Simulation summary

A (100) film of LaCoNiP2 (about 8 Å thick) was studied in DFT-PBEsol, where its magnetic moment per atom equals 0.0 μ_B/atom.
Within DFT (LDA), the (010) surface plane of Sc5GaN6 (space group C2/m, no. 12) (14.1 Å thick) is found to have a VBM depth below vacuum of 3.8 eV.
An ultrathin sheet of ZrTeS4 (space group P2/m, no. 10) (2 monolayers) was studied in EV93 (remark: doubtful), where its mh* (harmonic average over directions) equals 0.195 m₀.
Within DFT-PBEsol, the (11-20) surface of La2Cu2GeSn (space group P-6m2) (6.6 Å film) is found to have a surface energy per unit area of 1.3 J/m².
Within MACE-MPA-0 (machine-learned potential), the (11-20) surface plane of Cs5CuBi2 (space group R-3m, no. 166) (6.4 Å thick) is found to have a surface energy per unit area of 0.1 J/m².
Within DFT (r2SCAN), the (100) surface plane of MgAgCu2 (space group I-4m2, no. 119) (3.8 Å thick) is found to have an electronic DOS in a window of about ±0.2 eV centered on the Fermi energy of 0.391 states/eV per atom.
Ir6Rh6Ti3Al (space group Fmm2, no. 42) was studied in DFT (LDA) (remark: doubtful: it includes the strain energy of another functional's geometry), where its mixing enthalpy with respect to Pmmm Ir3Rh3Al2 and Pmmm Ir3Rh3Ti2 equals -8.255 meV per atom.
A neutral vacancy on the Zn sublattice in TiNiZnIn (space group F-43m, no. 216) (supercell size: 32 atoms, reference: pure elements) was studied in DFT (r2SCAN), where its energy of formation equals -0.3 eV.
Within DFT (r2SCAN), Hf substituting for Zr (6-fold site) in Zr3Ge2 (space group P4/mbm) (16.7% Hf) is found to have a lattice constant a of 7.203 Å, a c lattice constant of 3.734 Å, a mean distance between the dopant and its 6 nearest neighbours of 2.826 Å and a ΔV_atom/V_atom of -0.648 %.
CoTeBr (space group Pmmn, no. 59) was studied in MVS, where its highest spin magnetic moment among all atomic sites equals 0.333 Bohr magnetons.
Within MS2, V2W5C2N5 (space group P3m1) is found to have an electronic DOS in a window of about ±0.4 eV centered on the Fermi energy of 0.322 states/eV per atom.
Within DFT (LDA), neutral Ga on the P site in ordered Ga0.25Al0.75P0.25As0.75 (space group Amm2, no. 38) (cell size N_atoms = 64) is found to have a total magnetization of the cell of 0.004 Bohr magnetons and a highest spin magnetic moment among all atomic sites of 0.001 Bohr magnetons.
A thin (100)-oriented layer of SrCu2As2 (approximately 11 Å thick, indexed in the ordered unit cell, with Pd on the outermost Cu sites) was studied in TASK, where its vacuum work function equals 3.7 eV.
An ultrathin sheet of AgBSe2 (space group P-1, no. 2) (1-layer) was studied in N12-SX, where its VBM depth below vacuum equals 6.0 eV.
Within DFT-PBEsol, CaMgY2 (space group P4mm, no. 99) is found to have an electronic DOS in a window of about ±0.4 eV centered on the Fermi energy of 1.271 states/eV per atom.
ordered Cd0.8Zn0.2Se0.8Te0.2 (space group Cm, no. 8) was studied in DFT (LDA), where its calculated largest Eg near the Fermi energy equals 0.211 eV and its calculated HOMO-LUMO energy gap ΔEHL equals 0.211 eV.
The (001) surface plane of CoPSe (space group P2_13, no. 198) (13.8 Å thick) was studied in DFT (r2SCAN), where its E_vac − E_CBM equals 4.8 eV.
RhPdAs (space group P-62m) was studied in DFT-PBEsol, where its softest optical mode frequency at q = 0 (negative if unstable) equals 72.93 1/cm.
Cd incorporated on the Zn sublattice in RbZnInAs2 (space group C2/m, no. 12) (substituted fraction x = 1/6) was studied in DFT (r2SCAN), where its lattice constant a equals 13.85 Å, its b-axis length equals 4.326 Å, its c lattice constant equals 10.02 Å, its mean distance between the dopant and its 4 nearest neighbours equals 2.707 Å and its ΔV_atom/V_atom equals 1.392 %.
Al incorporated on the W sublattice in delta-WN (space group P-6m2, no. 187) (substituted fraction x = 1/18) was studied in DFT-PBEsol, where its electronic DOS in a window of about ±0.4 eV centered on the Fermi energy equals 0.476 states/eV per atom.
Ga incorporated on the Ge sublattice in CuGePS (space group R3m, no. 160) (substituted fraction x = 1/13) was studied in DFT (r2SCAN), where its electronic DOS in a window of about ±0.4 eV centered on the Fermi energy equals 0.153 states/eV per atom.
Within DFT (LDA), the (110) surface of Pb3Sn2S4Se (space group I4mm) (11.7 Å film) is found to have a VBM depth below vacuum of 4.3 eV.
Within r2SCAN+SOC, Ir incorporated on the Pt sublattice in 1T-PtSe2 (substituted fraction x = 1/18) is found to have an electronic DOS in a window of about ±0.4 eV centered on the Fermi energy of 0.159 states/eV per atom.
BaLu2O4 (space group Fd-3m, no. 227) was studied in DFT-PBEsol, where its elastic constant C44 equals 49.52 GPa and its ν (Hill average) equals 0.368.
A neutral vacancy on the In sublattice (site 2 of 2) in In3GaAl2Sb6 (space group P2, no. 3) (supercell size: 24 atoms, reference: pure elements) was studied in TM (remark: doubtful: it includes the strain energy of another functional's geometry), where its energy of formation equals 2.3 eV.
The (11-20) surface plane of CoAu2AgIn (space group P3m1, no. 156) (8.7 Å thick) was studied in DFT-PBEsol, where its electronic DOS in a window of about ±0.2 eV centered on the Fermi energy equals 0.886 states/eV per atom, its spin polarization near the Fermi level equals -56.98 % and its highest spin magnetic moment among all atomic sites equals 1.593 Bohr magnetons.
Co2Ni (space group I4_1/amd, no. 141) was studied in DFT-PBEsol, where its lattice constant a equals 3.473 Å, its c lattice constant equals 20.67 Å, its D_calc equals 9.407 g/cm³, its mean nearest-neighbor separation equals 2.434 Å and its minimum atomic pair distance r_min equals 2.434 Å.
Neutral Si on the Ge site in ordered ZrTiGe0.5Si0.5 (space group P4mm, no. 99) (supercell size: 24 atoms, reference: pure elements) was studied in hybrid DFT (HSE06) (remark: doubtful: it includes the strain energy of another functional's geometry), where its energy of formation equals 0.0 eV.
Within r2SCAN+rVV10, a neutral vacancy on the In sublattice in La3Pt2NiIn3 (space group P31m, no. 157) (cell size N_atoms = 27) (remark: doubtful: the average over energy may be far from the value at the Fermi level itself, and can even change the other way) is found to have an electronic DOS in a window of about ±0.4 eV centered on the Fermi energy of 0.651 states/eV per atom.
Vanadium incorporated on the Ti sublattice in P-Ti3AlC (substituted fraction x = 1/24) was studied in DFT (r2SCAN), where its lattice constant a equals 4.159 Å, its mean distance between the dopant and its 2 nearest neighbours equals 2.046 Å and its ΔV_atom/V_atom equals -0.589 %.
Within WC, the (110) surface plane of alpha-LiMgN (space group F-43m, no. 216) (3.5 Å thick) (remark: doubtful: it includes the strain energy of another functional's geometry) is found to have a surface energy per unit area of 1.2 J/m².
Within DFT-PBEsol, BaCuNiP4 (space group I-4m2, no. 119) is found to have an electronic DOS in a window of about ±0.4 eV centered on the Fermi energy of 0.245 states/eV per atom and a mixing enthalpy with respect to I4/mmm BaNi2P4 and I4/mmm BaCu2P4 of -14.65 meV per atom.